Computed values

- LaRuCoB2 (I-4m2, tetragonal), neutral V_La, supercell of 25 atoms: r2SCAN mean outward shift of the defect site's first shell of neighbours 0.052 Å, largest shift of a host atom 0.243 Å
- BaCdOPo (P6_3mc, hexagonal), neutral V_Po, supercell of 32 atoms: r2SCAN mean outward shift of the defect site's first shell of neighbours -0.612 Å, largest shift of a host atom 0.650 Å
- Bi3Se3O (P63/m), neutral Se vacancy, 28-atom cell: r2SCAN mean outward shift of the defect site's first shell of neighbours -0.246 Å, largest shift of a host atom 1.220 Å
- Ir4Co (C2/m, monoclinic), neutral Co_Ir, supercell of 30 atoms: r2SCAN mean outward shift of the defect site's first shell of neighbours -0.021 Å, largest shift of a host atom 0.044 Å
- PbSnSSe (Pm, monoclinic), neutral V_S (next to 1 Pb and 2 Sn), supercell of 32 atoms: r2SCAN+rVV10 mean outward shift of the defect site's first shell of neighbours -0.276 Å, largest shift of a host atom 0.438 Å
- Sr8AuAs5 (I-4, tetragonal), neutral V_Sr (site 1 of 2), supercell of 28 atoms: r2SCAN mean outward shift of the defect site's first shell of neighbours -0.058 Å, largest shift of a host atom 0.548 Å
- Y6ScAlN8 (P2/m, monoclinic), neutral V_N (site 4 of 4), supercell of 32 atoms: r2SCAN mean outward shift of the defect site's first shell of neighbours 0.061 Å, largest shift of a host atom 0.318 Å
- TaNb4VC3 (P3m1, trigonal), neutral Ta_V, supercell of 36 atoms: r2SCAN mean outward shift of the defect site's first shell of neighbours 0.045 Å, largest shift of a host atom 0.049 Å